First-principles data

At the HSE06-D3(BJ)//r2SCAN+rVV10 level, the etch step (*Si)3Si(CH3) + HF(g) + HF(g) → (*Si)3SiF + CH4(g) + HF(g) (HF replacing CH3, with a second HF as the proton's relay) on (111)-oriented Si with 100% of its top-layer atoms carrying one CH3 apiece (in-plane cell area of 1.15 nm²) (remark: not checked against measurements) shows an E_coads (both molecules before reaction, negative when bound) of -0.47 eV, a reaction energy ΔE_r (free reactants → free products) of -1.26 eV, a ΔE (separated reactants → adsorbed products) of -1.68 eV and a combined desorption energy of the two volatile products of 0.43 eV.
At the RPBE//r2SCAN+rVV10 level, the etch step (*Ge)GeF3 + HF(g) + NH3(g) → *GeH + GeF4(g) + NH3(g) (HF breaking the last Ge-Ge back bond, with NH3 as the proton's relay; once the site has reacted with 2 HF) on Ge(100)-(2×1), with one H on each dimer atom (1.28 nm² cell) (remark: not checked against measurements) shows an E_coads (both molecules before reaction, negative when bound) of -0.29 eV.
At the rev-vdW-DF2//r2SCAN+rVV10 level, the etch step (*O)2SiF2 + HF(g) + NH3(g) → (*O)SiF3 + *OH + NH3(g) (HF breaking the Si-O back bond, with NH3 as the proton's relay; once the site has reacted with 1 HF) on α-cristobalite SiO2(101) with 4.9 × 10¹⁴ NH2 cm⁻² (in-plane cell area of 1.63 nm²) (remark: not checked against measurements; the surface is metastable, as it has a lower form) shows an E_coads (both molecules before reaction, negative when bound) of -1.19 eV and a reaction energy from separated reactants to separated products at the most favorable site found of -0.44 eV.
At the r2SCAN+rVV10 level, the etch step (*N)2(*NH)SiF + HF(g) + NH3(g) → (*N)(*NH)SiF2 + *NH + NH3(g) (HF breaking the Si-N back bond (to *N), with NH3 as the proton's relay) on β-Si3N4(0001) slab capped with 6.0 OH/nm² and 6.0 NH/nm² (in-plane cell area of 1.50 nm²) (remark: not checked against measurements; a proton is already shared or passed in the adsorbed state; the surface is metastable, as it has a lower form) shows an E_coads (both molecules before reaction, negative when bound) of -1.52 eV.